DFT results

reaction Ni(iPr-dad)2* → Ni(iPr-dad)* + iPr-dad* on Ni(111), iPr-dad: 1,4-diisopropyl-1,4-diazabutadiene
functional: harmonic transition-state theory on RPBE//rev-vdW-DF2
remark: the barrier may be far too high, as the path may not begin at the reactant's lowest pose; DFT didn't follow the whole path; the reactant is unbound in this method, so this means little
log10 of the forward rate constant in s⁻¹ (200 °C): 2.1
log10 of the forward rate constant in s⁻¹ (300 °C): 4.3
log10 of the forward rate constant in s⁻¹ (400 °C): 5.9

amorphous In-Zn-O with In:Zn = 1:1, In atom (with a share of the trapped electrons; neighbours O at 2.07, 2.12 and 2.35 Å; nearest metal Zn at 2.63 Å; 3.38 Å from the defect) at interstitial H (charge -1; as a hydroxyl; nearest metals Zn at 2.4 Å, Zn at 2.5 Å, Zn at 2.6 Å, Zn at 2.8 Å and In at 3.3 Å)
functional: r2SCAN
remark: such values missed their lab check, which had only other elements; a learned potential made the glass; it may ionize in a larger cell; metals trap two of the electrons, and in HSE06 such forms are almost never as stable as charge +1; the sign means little, as η is near 1
quadrupole coupling C_Q of ¹¹⁵In: -357 MHz
field-gradient asymmetry η: 0.90

Be/Ti co-doped rocksalt AlN with 4.17% Be and 4.17% Ti on the cation sites, stress-free, one quasi-random Al44Be2Ti2N48 cell
functional: HSE06 on r2SCAN+rVV10 geometries
remark: the same calculation in r2SCAN+rVV10 missed its lab check
energy relative to the wurtzite phase: 279.7 meV per formula unit

gas-phase oxidative addition of HI to RhH(PF3)3 to form RhH2I(PF3)3
functional: collision theory for hard spheres 5 Å across
remark: not checked against measurements; no saddle was found, and the real rate may be far lower; may be far slower at low pressure
log10 of an upper bound on the rate constant in cm³ molecule⁻¹ s⁻¹ (100 °C, high-pressure limit): -9.6
log10 of an upper bound on the rate constant in cm³ molecule⁻¹ s⁻¹ (200 °C, high-pressure limit): -9.6
log10 of an upper bound on the rate constant in cm³ molecule⁻¹ s⁻¹ (300 °C, high-pressure limit): -9.6
log10 of an upper bound on the rate constant in cm³ molecule⁻¹ s⁻¹ (400 °C, high-pressure limit): -9.5